Simulation summary

When a C atom (bonded to H, O and 2 C) of intact adsorbed iPrOH on pristine Pd(111) (surface concentration Γ = 0.95 nm⁻²) is calculated with RPBE ΔSCF on r2SCAN+rVV10 geometries, the C 1s BE (vs. EF, one-point calibration to experiment) is 286.28 eV.

We ran PBEsol ΔSCF on r2SCAN+rVV10 geometries on a C atom (bonded to 3 F and C; one of 2 alike) of intact adsorbed hexafluoroacetylacetone (enol) on hydroxyl-covered m-HfO2(-111) with terminal OH at 2.3/nm², bridging OH at 2.3/nm² and H2O at 2.3/nm² (surface concentration Γ = 0.76 nm⁻²) (remark: its lab check passed, but had no case like this; at best metastable, as a reacted form is lower; a bond of the surface opens) and found that its binding energy Eb of the carbon 1s level with respect to the vacuum level of the surface without adsorbates (calibrated to one measured line) is 296.58 eV.

When a C atom (in C5HF6O2; bonded to 3 F and C; C-F 1.31 to 1.47 Å, C-C 1.50 Å) of reacted hexafluoroacetylacetone (enol) (split into C5HF6O2 (on Ga and N) and H (on N)) on bare GaN (10-10) substrate (surface concentration Γ = 1.01 nm⁻²) is calculated with r2SCAN ΔSCF on r2SCAN+rVV10 geometries (remark: its lab check passed, but had no case like this; other products may be lower; less sure, as electrons probably drifted into a level that the hole pulls down), the binding energy Eb of the carbon 1s level with respect to the vacuum level of the surface without adsorbates (calibrated to one measured line) is 297.39 eV.

We ran RPBE ΔSCF on r2SCAN+rVV10 geometries on a C atom (in C2H6In; bonded to 3 H and In; one of 2 alike) of the adsorbed product of the step InMe3 → InMe2* + Me* on Mo(110), with half a layer of O in threefold hollows (2×1) (coverage 0.89 per nm²) (remark: its lab check passed, but had no case like this; the product may have lower forms) and found that its C 1s BE (vs. EF, one-point calibration to experiment) is 284.18 eV.

We ran r2SCAN ΔSCF on r2SCAN+rVV10 geometries on a C atom (in a molecule with no bond to the surface; bonded to 3 H and C; one of 4 alike) of intact adsorbed SiH3(NiPr2) on a-Al2O3 (7.2 OH/nm²) (surface concentration Γ = 0.90 nm⁻²) (remark: its lab check passed, but had no case like this; one small patch, and a learned potential made the glass; the surface is metastable, as it has a lower form) and found that its binding energy Eb of the carbon 1s level with respect to the vacuum level of the surface without adsorbates (calibrated to one measured line) is 290.09 eV.

We ran r2SCAN ΔSCF on r2SCAN+rVV10 geometries on a C atom (in C12H33HfN4; bonded to 2 H, N and C; C-N 1.46 Å, C-C 1.52 Å; one of 2 alike) of reacted Hf(NEtMe)4 (turned into C12H33HfN4 (with H from the slab, on O)) on hydroxylated bixbyite In2O3(111), with 3.4 bridging OH per nm² (coverage 0.56 per nm²) (remark: its lab check passed, but had no case like this; other products may be lower) and found that its binding energy Eb of the carbon 1s level with respect to the vacuum level of the surface without adsorbates (calibrated to one measured line) is 289.96 eV.

We ran r2SCAN ΔSCF on r2SCAN+rVV10 geometries on a C atom (bonded to 3 H and C; one of 4 alike) of intact adsorbed Hf(NEtMe)4 on adsorbate-free Si(100) with buckled Si-Si dimers in a p(2×2) arrangement (surface concentration Γ = 0.42 nm⁻²) (remark: its lab check passed, but had no case like this) and found that its binding energy Eb of the carbon 1s level with respect to the vacuum level of the surface without adsorbates (calibrated to one measured line) is 290.30 eV.

When a C atom (in a molecule with no bond to the surface; bonded to 2 H, N and C; one of 4 alike) of intact adsorbed SiH2(NEt2)2 on (0001)-oriented β-Si3N4 with surface concentrations of 6.0 × 10¹⁴ NH2/cm² and 6.0 × 10¹⁴ NH/cm² (surface concentration Γ = 0.67 nm⁻²) is calculated with r2SCAN ΔSCF on r2SCAN+rVV10 geometries (remark: its lab check passed, but had no case like this), the binding energy Eb of the carbon 1s level with respect to the vacuum level of the surface without adsorbates (calibrated to one measured line) is 290.04 eV.

When a C atom (in C5H7O2; bonded to H and 2 C) of reacted acetylacetone (enol) (split into C5H7O2 (on Zr) and H (on O)) on clean monoclinic ZrO2(001) surface (surface concentration Γ = 0.93 nm⁻²) is calculated with PBEsol ΔSCF on r2SCAN+rVV10 geometries (remark: its lab check passed, but had no case like this; the surface is metastable, as it has a lower form; other products may be lower), the binding energy Eb of the carbon 1s level with respect to the vacuum level of the surface without adsorbates (calibrated to one measured line) is 290.36 eV.

When a C atom (bonded to 3 H and In; C-In 2.11 Å) of intact adsorbed InMe3 on partially F-terminated AlN(0001) (three F to every four top Al atoms) (surface concentration Γ = 1.00 nm⁻²) is calculated with PBEsol ΔSCF on r2SCAN+rVV10 geometries (remark: its lab check passed, but had no case like this; the slab has an unscreened polarization field; partly dissociated, with a bond stretched by over 18%; the slab's own field lowers the top's lines by roughly 0.55 eV against the substrate's; at best metastable, as a reacted form is lower; a bond of the surface opens), the binding energy Eb of the carbon 1s level with respect to the vacuum level of the surface without adsorbates (calibrated to one measured line) is 290.75 eV.

We ran r2SCAN ΔSCF on r2SCAN+rVV10 geometries on a C atom (in C6H17HfN2O; bonded to 3 H and N; one of 2 alike) of the adsorbed product of the step O-Hf(NEtMe)3* + H2O → O-Hf(NEtMe)2(OH)* + HNEtMe (earlier: Hf(NEtMe)4 binds at O-H and loses NEtMe as HNEtMe) on a-Ta2O5 (4.7 OH/nm²) (surface concentration Γ = 0.79 nm⁻²) (remark: its lab check passed, but had no case like this; one small patch, and a learned potential made the glass; the surface is metastable, as it has a lower form; the product may have lower forms) and found that its binding energy Eb of the carbon 1s level with respect to the vacuum level of the surface without adsorbates (calibrated to one measured line) is 290.05 eV.

When a C atom (bonded to 3 H and Al) of intact adsorbed AlMeCl2 on (2×2)-O_fcc/Ir(111) at θ_O = 0.25 (surface concentration Γ = 0.98 nm⁻²) is calculated with PBEsol ΔSCF on r2SCAN+rVV10 geometries (remark: its lab check passed, but had no case like this; at best metastable, as a reacted form is lower), the C 1s BE (vs. EF, one-point calibration to experiment) is 282.87 eV.

We ran HSE06 ΔSCF on r2SCAN+rVV10 geometries on a C atom (in C5HF6O2; bonded to 3 F and C; one of 2 alike) of reacted hexafluoroacetylacetone (enol) (split into C5HF6O2 (on Ti) and H (on O)) on clean rutile TiO2(110) (surface concentration Γ = 0.87 nm⁻²) (remark: its lab check passed, but had no case like this; other products may be lower) and found that its binding energy Eb of the carbon 1s level with respect to the vacuum level of the surface without adsorbates (calibrated to one measured line) is 298.19 eV.

We ran PBEsol ΔSCF on r2SCAN+rVV10 geometries on a C atom (in C5H14OSbSiTe; bonded to 2 H, O and C) of the adsorbed product of the step O-Sb(OEt)2* + Te(SiMe3)2 → O-Sb(OEt)(Te(SiMe3))* + SiMe3(OEt) (earlier: Sb(OEt)3 binds at O-H and loses OEt as EtOH) on hydroxylated α-cristobalite SiO2(101) (single silanols, 4.9 OH/nm²) (surface concentration Γ = 0.61 nm⁻²) (remark: its lab check passed, but had no case like this; the product may have lower forms; less sure, as electrons probably drifted into a level that the hole pulls down) and found that its binding energy Eb of the carbon 1s level with respect to the vacuum level of the surface without adsorbates (calibrated to one measured line) is 291.86 eV.

When a C atom (in C6H14O2Ti; bonded to H, O and 2 C; one of 2 alike) of the adsorbed product of the step O-H* + O-Ti(OiPr)3* → (O)2Ti(OiPr)2* + iPrOH (earlier: Ti(OiPr)4 binds at O-H and loses OiPr as iPrOH) on amorphous InGaZnO4 with 6.9 OH per nm² (coverage 0.86 per nm²) is calculated with PBEsol ΔSCF on r2SCAN+rVV10 geometries (remark: its lab check passed, but had no case like this; one small patch, and a learned potential made the glass; the surface is metastable, as it has a lower form; the product may have lower forms), the binding energy Eb of the carbon 1s level with respect to the vacuum level of the surface without adsorbates (calibrated to one measured line) is 291.24 eV.

When a C atom (in C5H5Ru; bonded to H, 2 C and Ru; one of 5 alike) of reacted RuCp2 (split into C5H5Ru (on Rh) and C5H5 (on Rh)) on pristine Rh(111) (surface concentration Γ = 1.01 nm⁻²) is calculated with PBEsol ΔSCF on r2SCAN+rVV10 geometries (remark: its lab check passed, but had no case like this; other products may be lower), the C 1s BE (vs. EF, one-point calibration to experiment) is 284.56 eV.

When a C atom (in CH3O; bonded to 3 H and O) of reacted MeOH (split into CH3O (on Si) and H (on C)) on clean (11-20) surface of the 4H polytype of SiC (surface concentration Γ = 0.93 nm⁻²) is calculated with HSE06 ΔSCF on r2SCAN+rVV10 geometries (remark: other products may be lower), the binding energy Eb of the carbon 1s level with respect to the vacuum level of the surface without adsorbates (calibrated to one measured line) is 291.08 eV and the C 1s core-level shift with respect to the substrate line is 3.18 eV.

When a C atom (bonded to 2 C and N) of intact adsorbed aniline on bare β-Ga2O3(010) (coverage 0.73 per nm²) is calculated with r2SCAN ΔSCF on r2SCAN+rVV10 geometries (remark: its lab check passed, but had no case like this; the surface is metastable, as it has a lower form), the binding energy Eb of the carbon 1s level with respect to the vacuum level of the surface without adsorbates (calibrated to one measured line) is 292.14 eV.

We ran RPBE ΔSCF on r2SCAN+rVV10 geometries on a C atom (bonded to 3 H and C; one of 2 alike) of intact adsorbed ZnEt2 on bare NiSi(010), in the setting Pnma, whose b is the shortest axis (coverage 0.44 per nm²) (remark: its lab check passed, but had no case like this; the thin slab distorts; the surface is metastable, as it has a lower form; at best metastable, as a reacted form is lower) and found that its C 1s BE (vs. EF, one-point calibration to experiment) is 284.11 eV.

When a C atom (in C5O5W; bonded to O and W) of reacted W(CO)6 (split into C5O5W (on Cu) and CO (on Cu)) on pristine Cu(100) (surface concentration Γ = 0.99 nm⁻²) is calculated with PBEsol ΔSCF on r2SCAN+rVV10 geometries (remark: its lab check passed, but had no case like this; other products may be lower; a charge-transfer final state, so the main line may lie higher), the C 1s BE (vs. EF, one-point calibration to experiment) is 286.14 eV.

We ran r2SCAN ΔSCF on r2SCAN+rVV10 geometries on a C atom (in C2H5; bonded to 2 H and C, and to Si of the surface) of reacted ZnEt2 (split into C2H5Zn (on Ge and O) and C2H5 (on Si)) on dimerized (100) face of Si0.5Ge0.5, each dimer carrying OH on its silicon atom and H on its germanium atom, with the OH groups zigzagging from side to side along the row (surface concentration Γ = 0.82 nm⁻²) (remark: its lab check passed, but had no case like this; one random arrangement of the alloy; other products may be lower) and found that its binding energy Eb of the carbon 1s level with respect to the vacuum level of the surface without adsorbates (calibrated to one measured line) is 288.42 eV.

When a C atom (in C4H10AlO; bonded to 3 H and C; one of 2 alike) of the adsorbed product of the step O-H* + AlMe2(OiPr) → O-AlMe(OiPr)* + CH4 on hydroxylated wurtzite ZnO(10-10), with 3.0 terminal OH, 3.0 bridging OH and 3.0 H2O per nm² (coverage 0.75 per nm²) is calculated with r2SCAN ΔSCF on r2SCAN+rVV10 geometries (remark: its lab check passed, but had no case like this; the product may have lower forms), the binding energy Eb of the carbon 1s level with respect to the vacuum level of the surface without adsorbates (calibrated to one measured line) is 289.33 eV.

When a C atom (in C8H13Pt; bonded to 3 H and Pt; one of 2 alike) of reacted Pt(MeCp)Me3 (split into C8H13Pt (on Ge) and CH3 (on Ge)) on adsorbate-free Ge(100) with buckled Ge-Ge dimers in a p(2×2) arrangement (surface concentration Γ = 0.78 nm⁻²) is calculated with PBEsol ΔSCF on r2SCAN+rVV10 geometries (remark: its lab check passed, but had no case like this; other products may be lower), the binding energy Eb of the carbon 1s level with respect to the vacuum level of the surface without adsorbates (calibrated to one measured line) is 288.68 eV.

We ran r2SCAN ΔSCF on r2SCAN+rVV10 geometries on a C atom (in C6H14N; bonded to H, N and 2 C; one of 2 alike) of the adsorbed product of the step SiH3* → SiH2* + H* (earlier: SiH3(NiPr2) dissociates at its bond to NiPr2) on bare TiN (100) substrate (surface concentration Γ = 0.86 nm⁻²) (remark: its lab check passed, but had no case like this; the product may have lower forms; the hole is probably overscreened in this small cell) and found that its C 1s BE (vs. EF, one-point calibration to experiment) is 286.29 eV.

We ran RPBE ΔSCF on r2SCAN+rVV10 geometries on a C atom (bonded to H, 2 C and Ru; C-C 1.42 to 1.43 Å, C-Ru 2.30 Å; one of 5 alike) of intact adsorbed RuCp2 on bare RuAl (110) substrate (surface concentration Γ = 1.00 nm⁻²) (remark: its lab check passed, but had no case like this; partly dissociated, with a bond stretched by over 18%; at best metastable, as a reacted form is lower) and found that its C 1s BE (vs. EF, one-point calibration to experiment) is 284.60 eV.

When a C atom (bonded to 3 H and N; one of 8 alike) of intact adsorbed Ti(NMe2)4 on bare GaAs (110) substrate (surface concentration Γ = 0.74 nm⁻²) is calculated with HSE06 ΔSCF on r2SCAN+rVV10 geometries (remark: its lab check passed, but had no case like this), the binding energy Eb of the carbon 1s level with respect to the vacuum level of the surface without adsorbates (calibrated to one measured line) is 291.20 eV.

When a surface C atom (bonded to 3 C, and to Mo of the adsorbate; level with the adsorbate-free surface's top heavy atom; one of 2 alike) beside intact adsorbed MoO2Cl2 on clean diamond C(100)(2×1), symmetric-dimer reconstruction (surface concentration Γ = 0.99 nm⁻²) is calculated with HSE06 ΔSCF on r2SCAN+rVV10 geometries (remark: its lab check passed, but had no case like this; partly dissociated, with a bond stretched by over 18%), the binding energy Eb of the carbon 1s level with respect to the vacuum level of the surface without adsorbates (calibrated to one measured line) is 289.87 eV and the C 1s core-level shift with respect to the substrate line is -1.13 eV.

When a C atom (in a molecule with no bond to the surface; bonded to H, 2 C and Hf; one of 5 alike) of intact adsorbed HfCp(NMe2)3 on bare MgO (100) substrate (surface concentration Γ = 0.71 nm⁻²) is calculated with HSE06 ΔSCF on r2SCAN+rVV10 geometries (remark: its lab check passed, but had no case like this), the binding energy Eb of the carbon 1s level with respect to the vacuum level of the surface without adsorbates (calibrated to one measured line) is 290.06 eV.

When a C atom (bonded to 3 H and C; C-C 1.51 Å) of intact adsorbed acetylacetone (enol) on pristine Pt(111) (surface concentration Γ = 0.94 nm⁻²) is calculated with PBEsol ΔSCF on r2SCAN+rVV10 geometries (remark: its lab check passed, but had no case like this), the C 1s BE (vs. EF, one-point calibration to experiment) is 284.03 eV.

When a C atom (bonded to 2 H, O and C) of intact adsorbed EtOH on bare zinc-blende ZnS(110) (surface concentration Γ = 0.82 nm⁻²) is calculated with PBEsol ΔSCF on r2SCAN+rVV10 geometries (remark: its lab check passed, but had no case like this), the binding energy Eb of the carbon 1s level with respect to the vacuum level of the surface without adsorbates (calibrated to one measured line) is 291.95 eV.

We ran PBEsol ΔSCF on r2SCAN+rVV10 geometries on a C atom (bonded to 3 H and F) of intact adsorbed CH3F on Ru(0001)-(2×2) with 0.25 ML of O in hcp sites (surface concentration Γ = 0.99 nm⁻²) (remark: its lab check passed, but had no case like this) and found that its C 1s BE (vs. EF, one-point calibration to experiment) is 286.57 eV.

When a C atom (in C2H5Ga; bonded to 2 H, C and Ga) of reacted GaEt3 (split into C2H5Ga (on Ta), C2H5 (on Ta), C2H4 (on Ta) and H (on Ta)) on pristine Ta(110) (surface concentration Γ = 0.81 nm⁻²) is calculated with RPBE ΔSCF on r2SCAN+rVV10 geometries (remark: its lab check passed, but had no case like this; other products may be lower; a charge-transfer final state, so the main line may lie higher), the C 1s BE (vs. EF, one-point calibration to experiment) is 283.93 eV.